Computed values

optB88-vdW//rev-vdW-DF2 gives MoOCl2(ads) → MoCl2(ads) + O(ads) on the Mo(110) surface (remark: this method puts whole depositions too far uphill) a reaction energy at infinite separation of the adsorbed species of -0.75 eV.
r2SCAN+rVV10 gives a Hf atom (in C8H13HfO; bonded to O and 6 C, and to 2 O of the surface) of the adsorbed product of the step O-H* + Hf(MeCp)2Me(OMe) → O-Hf(MeCp)Me(OMe)* + MeCpH on surface-hydroxylated m-HfO2(-111) (2.3 OH_t and 2.3 OH_br per nm²) (surface coverage 0.76 nm⁻²) (remark: the product may have lower forms) a Hf–O bond length of 2.10 Å, a Hf-C bond length (min) of 2.32 Å, a length of the longest hafnium–carbon bond of 2.59 Å, a shortest adsorbate–surface Hf–O distance of 1.94 Å, a longest Hf–O(surf) bond length of 2.16 Å and a height h above the top non-H atom of the adsorbate-free slab of 0.9 Å.
r²SCAN gives an unsupported (100) film with a thickness of 0.72 nm, made of copper (Fm-3m) (4 monolayers, 300 K, transport along [011]) (remark: not checked against measurements) a width-normalized ballistic conductance of 11.3 G₀/nm, a conductance per unit cross-section in the ballistic limit of 1.23 ×10¹⁵ S/m², a conductance per unit cross section relative to bulk in the ballistic limit of 1.04 and a (σ/τ)/(σ/τ)_bulk at equal constant τ of 0.932.
rev-vdW-DF2//r2SCAN+rVV10 predicts that pentakis(dimethylamido)tantalum adsorbed on a full inhibitor layer of acetic acid (bound by AcOH → C2H3O2* + ½ H2; 7.6 per nm²) on Ru(0001) (clean surface) (A = 1.57 nm² per cell) (remark: not checked against measurements) has an E_ads of the molecule (negative = bound) of -0.54 eV.
HSE06 gives the point defect F(i) in wurtzite beryllium oxide (P6_3mc) (at the global minimum of its migration energy profile) (remark: a rival form or path lies close; not checked against measurements) a defect relaxation volume in charge state -1 at EF = E_VBM of 13.3 Å3 and a relaxation volume ΔV_rel of the -1 charge state, Fermi energy at the conduction band edge of 5.3 Å3.
DD-r2SCAN gives Si(Ga)-Vac(In) in IGZO (P2/m) (ordered-cation model, ground-state structure for each q) (remark: the supercell may bias an open shell's anisotropy; not checked against measurements) a linear strain dependence of the formation energy under in-plane biaxial tension on (001), defect charge -1, Fermi level pinned at the valence band edge of 145 meV/% and a strain sensitivity of the charged-state formation energy at the VBM, q = -1, uniaxial tensile stress along [100], signed per unit tensile strain of 46 meV/%.
HSE06-D3(BJ)//r2SCAN+rVV10 gives the reaction N-AlMe2* + H → N-AlMe(CH2)* + H2 (hydrogen abstraction by a radical; following N-H* + AlMe3 → N-AlMe2* + CH4; the grafted Al is bonded to one N and one NH2 of the surface) on AlN(10-10) with NH2 and H coadsorbed on all surface Al and N sites, respectively (one per site) (in-plane supercell area of 0.93 nm²) a lowest unoccupied eigenvalue of the final-state slab (E_vac = 0, any gas-phase product removed) of -2.21 eV.
ωB97M-V/SMD//B3LYP-D4 gives the aqueous cleavage of the Si-C bond of SiF3-CH3 (a cluster model of a low-k organosilicate) by acid hydrolysis with H3O⁺ (3 further explicit waters, etchant at 1 mol/L, associative path) (remark: this method missed its lab check; probably too high, as the hydronium must stay beside the bond) an electronic energy of the reactant complex relative to the isolated reactants of -14.5 kJ mol⁻¹, an electronic energy change from the isolated reactants to the first TS (silicon–oxygen bond formation and hydrogen transfer) of 35.7 kJ mol⁻¹, an electronic energy ΔE of the first intermediate (an adduct) with the separated reactants as zero of 12.3 kJ mol⁻¹, an electronic energy of the second transition state relative to the separated reactants (Si-O forms and H transfer) of 62.2 kJ/mol, a ΔE_elec of INT2 (adduct) vs. separated reactants of 20.8 kJ mol⁻¹ and a relative electronic energy of TS3 (Si-O scission, separated reactants set to zero) of 36.9 kJ mol⁻¹.
harmonic transition-state theory on optB88-vdW//rev-vdW-DF2 gives surface decomposition of SiHCl3* to SiCl3* + H* on the Si termination of CoSi2(111) (remark: the same calculation in rev-vdW-DF2 missed its lab check on barriers) a decadic logarithm of the forward rate coefficient in s⁻¹ at 200 °C of 5.7, a decadic logarithm of the forward rate coefficient in s⁻¹ at 300 °C of 6.9, a decadic logarithm of the forward rate coefficient in s⁻¹ at 400 °C of 7.7, a log10 of the backward rate constant in site⁻¹ s⁻¹ at 300 °C and unit coverages of -0.2 and a log10 of the probability of reaction per surface impingement from the gas at 300 °C of -5.1.
r2SCAN-D4//ωB97X-D3(BJ) gives the addition channel of the gas-phase MoOCl3 + NH3 reaction leading to Mo(NH2)(OH)Cl3 (remark: not checked against measurements) an enthalpy of reaction at 298 K of -9.4 kJ mol⁻¹.
r2SCAN ΔSCF predicts that a Ga atom (with a share of the trapped electrons; neighbours O at 1.83, 1.88 and 1.95 Å; nearest metal Ga at 2.87 Å; 1.61 Å from the defect) at an O vacancy (charge 0; the missing O was bonded to 2 Ga and 1 Zn; nearest metals Ga at 1.6 Å, Ga at 1.7 Å, Zn at 1.8 Å, Ga at 3.7 Å and Zn at 3.9 Å) in amorphous In-Ga-Zn oxide (In:Ga:Zn = 1:3:2) (remark: not checked against measurements; a learned potential made the glass) has a Ga 2p chemical shift in binding energy, referenced to the average of all Ga sites in the defect-free film of -0.41 eV.
RPBE//rev-vdW-DF2 gives the CHCHCHCHCHO + O → CCHCHCHCHO + OH reaction with all species adsorbed on Ni(111) (remark: not checked against measurements) a reaction energy at infinite separation of the adsorbed species of 0.20 eV.
r²SCAN gives Ni(Mg)-Vac(Mg) in magnesium oxide (at the global minimum of its migration energy profile) (remark: a rival form or path lies close; the supercell may bias an open shell's anisotropy; not checked against measurements) a lowest of the three principal elastic dipole components, charge -2, Fermi level pinned to the VBM (positive = lattice dilation) of 3.2 eV, an intermediate principal value of the force dipole tensor (elastic dipole, positive for dilation of the crystal) in the -2 charge state, EF at the valence band top of 3.9 eV and a largest principal value of the elastic dipole tensor in charge state -2 with the Fermi level at the VBM (positive for lattice expansion) of 3.9 eV.
PBEsol (partly with r2SCAN force constants) + T-matrix gives a vacancy on the C sublattice of 4H-silicon carbide (4H polytype, +2 charge state at the carbon h site) (remark: not checked against measurements; the defect's scattering is probably a little low; a weak resonance can come from the cell's size; from a small supercell, whose images affect the defect strongly; a lower structure may have been missed; this charge state may not be the stable one) a resonance frequency for phonon scattering of 5.3 THz.
transition-state theory on optB88-vdW//r2SCAN+rVV10 gives tricarbonyl(1,3-cyclohexadiene)ruthenium adsorbed on a full inhibitor layer of bis(dimethylamino)dimethylsilane (bound by SiMe2(NMe2)2 + H* → SiC4H12N* + C2H7N; 2.1 per nm²) on amorphous SiO2 with 4.1×10¹⁴ OH/cm² (1.45 nm² slab cell, gas phase at 10 Pa) (remark: not checked against measurements; one patch of a glass that a learned potential made; the slab has a lower form; with estimated vibrations) a log10 of the equilibrium fractional coverage by the intact molecule at 250 °C, ignoring reactions of -5.5.
HISS gives complex of one oxygen vacancy and 2 hydrogen atoms near the a-HfO2/a-In3GaZn2O8 interface (depth in a-In3GaZn2O8 = 0.5 Å, relative to interface 2) (remark: one site in one model; the defect moves or rebonds away from this site; a lower structure may be missing; the passivant doesn't stay bonded at the defect; its depth differs with its charge; not checked against measurements) an energy required to remove 2 H as free atoms, with EF at the VBM of amorphous In3GaZn2O8 of 10.51 eV and a −ΔE for the capture of 2 free H atoms, EF at midgap of a-In3GaZn2O8 of 7.32 eV.
HSE06 (relaxed in HSE06) + transition-state theory with r2SCAN prefactors gives H_i defect in amorphous In-Ga-Zn oxide, cation ratio In:Ga:Zn = 1:3:6 (154-atom model no. 2) (remark: a learned potential made the glass; the activation energy is too high, to judge by measurements) a trap-limited defect diffusivity at 100 °C as log10(D in cm²/s), EF at the CBM, trapping in charge state -1 of -18.1, a trap-limited defect diffusivity at 200 °C as log10(D in cm²/s), EF at the CBM, trapping in charge state -1 of -14.4, a trap-limited defect diffusivity at 300 °C as log10(D in cm²/s), EF at the CBM, trapping in charge state -1 of -12.0 and a trap-limited defect diffusivity at 400 °C as log10(D in cm²/s), EF at the CBM, trapping in charge state -1 of -10.3.
r²SCAN predicts that an O atom (bonded to 3 In; 3.32 Å from the defect) at an O vacancy holding one H (charge -1; as H on metal; the missing O was bonded to 3 In; nearest metals In at 1.4 Å, In at 1.9 Å, In at 2.3 Å, In at 3.1 Å and In at 3.8 Å) in am-In2O3 (remark: not checked against measurements; a learned potential made the glass; metals trap two of the electrons, and in HSE06 such forms are almost never as stable as charge +1; without the cell's charged background, about 0.2 eV higher per unit of positive charge; with the core hole its sign may differ) has an initial-state O 1s core-level binding energy shift relative to the O average in the defect-free film of -0.27 eV and an initial-state ΔBE(O 1s) vs. the same atom without the defect of -0.04 eV.
harmonic transition-state theory on rev-vdW-DF2 predicts that the reaction SiH2OC(CF3)(CHC(CF3)(O))* → SiHOC(CF3)(CHC(CF3)(O))* + H* on Rh(111) (remark: this method missed its lab check on barriers; no saddle, as the path falls straight to the products; a reactant or product has no intact minimum; further bonds break past the saddle) has a log10 of the backward rate constant in site⁻¹ s⁻¹ at 300 °C and unit coverages of 8.3.
transition-state theory on PBEsol with r2SCAN+rVV10's prefactor gives an isolated Co adatom at the A step of stepped Al(111) (square microfacet) (remark: the same calculation in r2SCAN+rVV10 missed its lab check on barriers; the adatom is metastable, as it's lower once it enters or rearranges the surface) a jump rate per path parallel to the step at its foot, 25 °C of 0.00070 s⁻¹, a jump rate per path parallel to the step at its foot, 100 °C of 1.2 s⁻¹, a jump rate per path parallel to the step at its foot, 250 °C of 5800 s⁻¹ and a jump rate per path parallel to the step at its foot, 400 °C of 640000 s⁻¹.
r2SCAN+rVV10 gives HfCl4 adsorbed on NH-terminated TiN(111) (a full NH monolayer on the sites of the next N layer) (A = 0.93 nm² per cell) a minimum interatomic distance between Hf of the adsorbed molecule and N of the substrate surface of 2.28 Å, a minimum interatomic distance between Cl of the adsorbed molecule and H of the substrate surface of 2.26 Å, a Δd_max(Hf–Cl)/d0 upon adsorption of 8 % and a Bader charge of the adsorbate of -0.19 e.
ωB97X-D3(BJ) gives the gas-phase reaction MoOF4 + Si(NH2)(OSiH3)3 → Mo(NHSi(OSiH3)3)(OH)F4 (second reactant: a molecular model of an amino group on oxide; surface modeled: silicon oxynitride) a separation in the product of the hydrogen and nitrogen atoms whose bond was cleaved of 2.70 Å, a MBO(H···N) for the cleaved bond in the product of 0.00, a distance between the newly bonded Mo and N atoms in the product of 1.94 Å, a Mo–N Mayer bond order in the product (new bond) of 1.15, a distance between the newly bonded H and O atoms in the product of 0.98 Å and a H–O Mayer bond order in the product (new bond) of 0.90.
harmonic transition-state theory on RPBE//rev-vdW-DF2 predicts that the decomposition of chemisorbed or physisorbed AlFI3 to surface-bound AlFI2 and I on Al/Ir-terminated IrAl(110) (remark: a bond is so stretched that an adsorbate may be little more than its pieces; the saddle has no imaginary mode on a rigid slab; the barrier may be too low, as DFT didn't follow the whole path) has a decadic logarithm of the forward rate coefficient in s⁻¹ at 200 °C of 12.0, a decadic logarithm of the forward rate coefficient in s⁻¹ at 300 °C of 12.0 and a decadic logarithm of the forward rate coefficient in s⁻¹ at 400 °C of 12.1.
transition-state theory on HSE06-D3(BJ)//r2SCAN+rVV10 predicts that tricarbonyl(cycloheptatriene)molybdenum adsorbed on a full inhibitor layer of ethanol (bound by EtOH + OH* → C2H5O* + H2O; 5.4 per nm²), less one molecule per cell, on amorphous Al2O3 with 7.2×10¹⁴ OH/cm² (A = 1.11 nm² per cell) (remark: not checked against measurements; one patch of a glass that a learned potential made; the slab has a lower form; with estimated vibrations) has an Arrhenius desorption activation energy of the intact molecule at 250 °C of 0.90 eV, a log10 of the first-order rate constant for molecular desorption in s⁻¹ at 150 °C of 8.5, a log10 of the first-order rate constant for molecular desorption in s⁻¹ at 250 °C of 10.5 and a log10 of the first-order rate constant for molecular desorption in s⁻¹ at 350 °C of 11.9.